Simulation summary

beta-Si3N4 [P63/m], interstitial H next to interstitial O | HSE (remark: shallow levels aren't counted) | most positive stable charge state 1 e | most negative stable charge state -3 e
polar orthorhombic HfO2, neutral O-site vacancy (VO) (on the site with bonds of Hf 2.03, Hf 2.14, Hf 2.14 Å), q = 0 | CCSD(T) embedded in RPA+ (remark: this method missed its lab check) | defect formation energy (reference: ½ O2, isolated molecule) 7.08 eV